AlRh4Fe3 (Pmmm); DFT (r2SCAN); free-carrier plasma energy without interband screening: 4.48 eV; minimum Drude plasma frequency over polarization directions: 3.89 eV; lowest plasmon excitation energy: 15.14 eV; solar absorptance at zero transmittance: 43 %; visible light transmittance of a 10 nm film: 17 %; bandwidth of hyperbolic dispersion: 0.00 eV
CoLa2P (Amm2); DFT (r2SCAN); free-carrier plasma energy without interband screening: 2.35 eV; minimum Drude plasma frequency over polarization directions: 1.44 eV; lowest plasmon excitation energy: 13.31 eV; solar absorptance at zero transmittance: 49 %; visible light transmittance of a 10 nm film: 33 %; bandwidth of hyperbolic dispersion: 0.00 eV